Simulation summary

HSE gives an atomically thin sheet of Si2AsP (remark: doubtful: it includes the strain energy of another functional's geometry) an energy of mixing from SiP and SiAs as such sheets of 4.601 meV/atom.